Simulation summary

compound & symmetry & system & functional & result \\
\hline
Co2Si & Pnma & (210) surface, slab: large & RPBE & ΔE_O (RPBE) -0.355 eV \\
hexagonal Ag2PrZn3 & P6/mmm, No. 191 & - & r²SCAN & cell volume per atom 18.8 Å³/atom \\